Calculated properties

With EAM (force field), we obtain for L12 Pt3Ag (Pm-3m, No. 221) (under uniaxial strain of +2% in the [110] direction) a total energy per atom referenced to zero strain of 3.178 meV per atom and a tension-positive uniaxial stress of 3.189 GPa.

With SevenNet-0 (machine-learned potential), we obtain for Ba2RuInO6 (Fm-3m, No. 225) ((111) plane strained biaxially by +1.5%) (remark: not the ground state) a total energy per atom referenced to zero strain of 4.601 meV per atom and a mean in-plane stress σ∥ (positive = tensile) of 3.360 GPa.

With CHGNet 0.3.0 (machine-learned potential), we obtain for M'-YTaO4 ((010) plane strained biaxially by -1.5%) a total energy per atom referenced to zero strain of 4.421 meV per atom and a mean in-plane stress σ∥ (positive = tensile) of -3.877 GPa.

With DFT-LDA, we obtain for Pb2Ge2STe3 (R3m, No. 160) ((0001) plane strained biaxially by +2.4%) a total energy per atom referenced to zero strain of 7.830 meV per atom and a mean in-plane stress σ∥ (positive = tensile) of 1.879 GPa.

Calculations on In2Al2P3As (R3m, No. 160) ((0001) plane strained biaxially by +3%) with PET-OMAD-S (machine-learned potential) yield a total energy per atom referenced to zero strain of 17.80 meV per atom and a mean in-plane stress σ∥ (positive = tensile) of 3.897 GPa.

With r2SCAN meta-GGA, we obtain for Mg2CdZnO4 (I-42m, No. 121) ((001) in-plane biaxial strain of +2.4%, no out-of-plane cell relaxation) a total energy per atom referenced to zero strain of 11.70 meV per atom and a mean in-plane stress σ∥ (positive = tensile) of 5.812 GPa.

Calculations on KAuO2 (Cmcm, No. 63) ((001) in-plane biaxial strain of +1.5%, no out-of-plane cell relaxation) with optPBE-vdW yield a total energy per atom referenced to zero strain of 1.456 meV per atom and a mean in-plane stress σ∥ (positive = tensile) of 1.031 GPa.

Calculations on Na2InGaH4 (Amm2) (+2.4% uniaxial strain along [001], other dimensions held) with r2SCAN meta-GGA yield a total energy per atom referenced to zero strain of 1.203 meV per atom and a tension-positive uniaxial stress of 0.982 GPa.

Calculations on MgSiO3 (C2/m, No. 12) ((001) in-plane biaxial strain of +2.4%, no out-of-plane cell relaxation) with rigid-ion Morse (force field) yield a total energy per atom referenced to zero strain of 11.98 meV per atom and a mean in-plane stress σ∥ (positive = tensile) of 7.369 GPa.

With DFT (PBEsol), we obtain for rhombohedral LaFeO3 ((0001) plane strained biaxially by -2.4%) (remark: doubtful) a total energy per atom referenced to zero strain of 11.05 meV per atom and a mean in-plane stress σ∥ (positive = tensile) of -6.815 GPa.

With r2SCAN meta-GGA, we obtain for wolframite-type MgWO4 (P2/c) (+1.6% biaxial strain in the (001) plane, other dimensions held) a total energy per atom referenced to zero strain of 5.477 meV per atom and a mean in-plane stress σ∥ (positive = tensile) of 4.789 GPa.

With r2SCAN meta-GGA, we obtain for GaAl4N2P3 (I-4m2, No. 119) ((001) plane strained biaxially by -1.6%) a total energy per atom referenced to zero strain of 4.611 meV per atom and a mean in-plane stress σ∥ (positive = tensile) of -2.955 GPa.

Calculations on ordered Sn0.5Ge0.25Si0.25 (P-4m2, No. 115) ((001) plane strained biaxially by -1.5%) with PET-OMAD-S (machine-learned potential) yield a total energy per atom referenced to zero strain of 3.116 meV per atom and a mean in-plane stress σ∥ (positive = tensile) of -1.209 GPa.

Calculations on GeSi3 (P3m1) (+1.2% biaxial strain in the (0001) plane) with Tersoff (force field) yield a total energy per atom referenced to zero strain of 3.783 meV per atom and a mean in-plane stress σ∥ (positive = tensile) of 2.408 GPa.

With PET-MAD-S 1.6 (machine-learned potential), we obtain for Cs4AuCuAs2 (C2/m, No. 12) (under uniaxial strain of +0.75% in the [100] direction) a total energy per atom referenced to zero strain of 0.137 meV per atom and a tension-positive uniaxial stress of 0.161 GPa.

With r2SCAN meta-GGA, we obtain for Zn5S2Se3 (Imm2) (+2.4% uniaxial strain along [010], other dimensions held) a total energy per atom referenced to zero strain of 4.534 meV per atom and a tension-positive uniaxial stress of 2.771 GPa.

With r2SCAN meta-GGA, we obtain for NaLiCdO2 (P3m1, No. 156) ((11-20) in-plane biaxial strain of +3%, no out-of-plane cell relaxation) a total energy per atom referenced to zero strain of 10.41 meV per atom and a mean in-plane stress σ∥ (positive = tensile) of 4.200 GPa.

Calculations on YHf2N3 (P-3m1) (+2% uniaxial strain along [0001], other dimensions held) with SevenNet-0 (machine-learned potential) yield a total energy per atom referenced to zero strain of 4.796 meV per atom and a tension-positive uniaxial stress of 6.098 GPa.

With HSE06 hybrid DFT, we obtain for In7P6Sb (R3m) (+3% shear strain between [1-100] and [11-20]) a total energy per atom referenced to zero strain of 2.847 meV per atom and a shear stress of 1.133 GPa.

With DFT-LDA, we obtain for ordered Ge0.125Si0.875 (P3m1, No. 156) ((10-10) plane strained biaxially by -1%) a total energy per atom referenced to zero strain of 2.761 meV per atom and a mean in-plane stress σ∥ (positive = tensile) of -2.171 GPa.

With rVV10, we obtain for 3R-InSe (shear strain of +1.12% between the [1-100] and [11-20] directions) a total energy per atom referenced to zero strain of 0.241 meV per atom and a shear stress of 0.225 GPa.

With PET-OMAD-S (machine-learned potential), we obtain for Ca2SnTe3 (Immm, No. 71) (under uniaxial strain of +1% in the [010] direction) a total energy per atom referenced to zero strain of 0.961 meV per atom and a tension-positive uniaxial stress of 0.969 GPa.

With SOGGA11, we obtain for CdHg4SeTe4 (R3m) (+1.5% biaxial strain in the (11-20) plane) a total energy per atom referenced to zero strain of 2.201 meV per atom and a mean in-plane stress σ∥ (positive = tensile) of 0.719 GPa.

Calculations on 3R-MoSe2 ((0001) plane strained biaxially by +2.4%) with r²SCAN+D3(BJ) yield a total energy per atom referenced to zero strain of 15.34 meV per atom and a mean in-plane stress σ∥ (positive = tensile) of 4.985 GPa.